DFT results

r2SCAN+rVV10 run on C4H10N4O2 (space group C2/c) finished: distance to the next valence band = 0.00 eV
DFT (r2SCAN) run on tetragonal Cs4Ca3F10 (space group I4/mmm, tetragonal) finished: electron mass (in the ab plane) = 0.50 m_e, electron mass (along c) = 1.4 m_e